According to ωB97M-V//r2SCAN+rVV10, the etch step (*Si)3SiCl + HCl(g) → (*Si)2SiCl2 + *SiH (HCl breaking the Si-Si back bond) on mono-H-terminated Si(111), one H per top-layer Si (1.15 nm² cell) (remark: not checked against measurements) has an E_ads of the reactant prior to reaction (more negative = stronger binding) of -0.18 eV.
At the rev-vdW-DF2//r2SCAN+rVV10 level, the etch step (*O)SiF3 + CF4(g) → *OCF3 + SiF4(g) (CF4 breaking the last Si-O back bond; once the site has reacted with 2 HF) on (101) face of low cristobalite (SiO₂) bearing 4.9 F atoms per nm² (1.63 nm² cell) (remark: not checked against measurements) shows an E_ads = E(surface + reactant) − E(surface) − E(reactant) of -0.13 eV, a relative energy of the separated products (separated reactants = 0) of -0.08 eV, an energy of the adsorbed products relative to the separated reactants of -0.22 eV and a desorption energy of the gas-phase product of 0.14 eV.
According to rev-vdW-DF2//r2SCAN+rVV10, the reaction N2(g) → N2* (addition to dangling bonds; one N atom bonds to each site) at two neighbouring atoms of a step's edge (bare C and bare C) on otherwise H-covered 4H-SiC(0001) with bilayer steps (2.62 nm² cell) (remark: not checked against measurements) has an adsorption energy before reaction, E(adsorbed) − E(separated) of -0.12 eV and an E_rxn (product vs. separated reactants) of 0.27 eV.
According to HSE06-D3(BJ)//r2SCAN+rVV10 with a ωB97M-V cluster correction, the reaction SiH4(g) → SiH3* + H* (dissociative adsorption; SiH3 goes to the Ge atom and H to the Si atom) at two bonded surface atoms (bare Si and bare Ge) on otherwise H-covered Si(110) (1.25 nm² cell) (remark: not checked against measurements) has an adsorption energy before reaction, E(adsorbed) − E(separated) of -0.41 eV and an E_rxn (product vs. separated reactants) of -2.12 eV.
According to ωB97M-V//r2SCAN+rVV10, the reaction NH3(g) + H* → NH2* + H2(g) (exchange with a surface group; the molecule's H atom bonds to the surface group's H atom, and the rest of the molecule stays on the surface) at a surface Al atom on otherwise unpassivated AlN(112̄0) surface (1.07 nm² cell) (remark: not checked against measurements) has an adsorption energy before reaction, E(adsorbed) − E(separated) of -2.12 eV, a reaction energy after desorption of the gaseous product, relative to the separated reactants of -0.72 eV, a reaction energy ΔE, separated reactants → adsorbed products (before desorption) of -0.97 eV and an E_des of the gaseous product of 0.25 eV.
According to r2SCAN+rVV10, the reaction N-H* + SiH2(NEt2)2 → N-SiH(NEt2)2* + H2 (first ligand exchange) on β-Si₃N₄(0001) slab with 6.0 NH₂ and 6.0 NH surface sites per nm² (1.50 nm² cell) (remark: not checked against measurements) has an E(pre-reaction complex) − E(surface) − E(gas-phase reactant) of -0.72 eV, a ΔE from infinitely separated reactants to infinitely separated products of -0.96 eV, a net energy change from isolated reactants to isolated products at the most favorable site examined of -1.18 eV, a ΔE (separated reactants → adsorbed products, before desorption) of -1.02 eV and a desorption energy E_des of the gaseous product of 0.06 eV.
At the RPBE//r2SCAN+rVV10 level, the reaction O-H* + Sn(NMe2)4 → O-Sn(NMe2)3* + HNMe2 (first ligand exchange) on hydroxylated wurtzite ZnO(0001), with 5.6 bridging OH per nm² (1.08 nm² cell) (remark: not checked against measurements; the polar slab has an unscreened field) shows an adsorption energy before reaction, E(adsorbed) − E(separated) of 0.43 eV, a reaction energy after desorption of the gaseous product, relative to the separated reactants of -0.28 eV, a reaction energy for the lowest-energy site found, between separated reactants and separated products of -0.24 eV, a reaction energy ΔE, separated reactants → adsorbed products (before desorption) of 0.25 eV and an E_des of the gaseous product of -0.52 eV.
According to r2SCAN+rVV10, the ligand transfer Cl* + Zn(C2H5)2 → C2H5* + ZnCl(C2H5), which hands C2H5 to a top Hf atom (originally bonded to 4 O and 3 Cl) on chlorinated (1̄11)-oriented slab of monoclinic HfO₂ with 9.2 × 10¹⁴ chlorine atoms per cm² (1.31 nm² cell) (remark: not checked against measurements; includes the strain of a crowded layer) has an E_ads of the reactant prior to reaction (more negative = stronger binding) of -0.55 eV.
At the RPBE//r2SCAN+rVV10 level, the reaction O-H* + HfCl4 → O-HfCl3* + HCl (first ligand exchange) on hydroxylated α-Al2O3(1-102), with 4.1 terminal OH and 4.1 bridging OH per nm² (1.22 nm² cell) (remark: not checked against measurements) shows an adsorption energy before reaction, E(adsorbed) − E(separated) of -0.65 eV, a reaction energy after desorption of the gaseous product, relative to the separated reactants of -0.37 eV, a reaction energy for the lowest-energy site found, between separated reactants and separated products of -0.25 eV, a reaction energy ΔE, separated reactants → adsorbed products (before desorption) of -0.08 eV and an E_des of the gaseous product of -0.29 eV.
According to r2SCAN+rVV10, the reaction SiH4(g) → SiH3* + H* (dissociative adsorption; SiH3 goes to the As atom and H to the Ga atom) at two bonded surface atoms (bare Ga and bare As) on clean GaAs(110) (1.35 nm² cell) (remark: not checked against measurements) has an adsorption energy before reaction, E(adsorbed) − E(separated) of -0.35 eV and an E_rxn (product vs. separated reactants) of -0.68 eV.
According to rev-vdW-DF2//r2SCAN+rVV10, the reaction PH3(g) → PH2* + H* (dissociative adsorption; PH2 goes to the Ge rest atom and H to the Ge adatom) at an adatom and the nearest rest atom (bare Ge and bare Ge) on unpassivated Ge(111)-2×2 surface with germanium adatoms (1.66 nm² cell) (remark: not checked against measurements) has an adsorption energy before reaction, E(adsorbed) − E(separated) of -0.09 eV and an E_rxn (product vs. separated reactants) of -0.61 eV.